Compound  System  Functional  Remark  Result
Si(110) slab with H atoms on the remaining surface sites  gain peak (mostly the antisymmetric stretch of H bonded to two Si) in the infrared difference spectrum (after less before, reacting groups only, field normal to the surface, 20 cm-1 line width) of the step SiH3* → SiH* + H2(g) (at two bonded surface atoms (Si-SiH3 and Si-H)), lateral cell size 1.3 nm²  r2SCAN+rVV10  the product may have lower forms  ν̃_harm 1567 cm⁻¹
α-cristobalite SiO₂(101) slab bearing 4.9 single silanols (≡Si-OH) per square nanometer of surface  band of the bend of OH bonded to Si (2 modes per cell) at the reacting site after the step O-H* + Si(nPr)Cl3 → O-SiCl3* + C3H8, lateral cell size 1.6 nm²  DFT-PBEsol  such values missed their lab check in r2SCAN+rVV10; the product may have lower forms; less sure, as it couples to atoms that were held  ω_harm (intensity-weighted mean) 869 cm⁻¹